Simulation summary

| Crystal | Space group | System | Functional | Remark | Result |
|---|---|---|---|---|---|
| (1 1 0) MgNbPt₂ surface | P4/mmm | film thickness 8.1 Å | HSE06 | - | computed band gap 0.0 eV |
| (1 0 0) PdAu₄Ag₃ surface | I4/mmm | film thickness 4.0 Å | vdW-DF-cx | - | density of states within about 0.2 eV of the Fermi level 0.244 states/eV per atom |
| (0 1 0) Sr₃Cu₂Ge₃ surface | Cmcm | film thickness 11.4 Å | HSE12s | - | density of states within about 0.2 eV of the Fermi level 0.608 states/eV per atom |
| In₃GaTe₃S | Cm | neutral Ga antisite on the S site, pure-element reservoirs, 32-atom supercell | TM | doubtful: it includes the strain energy of another functional's geometry | formation energy 1.9 eV |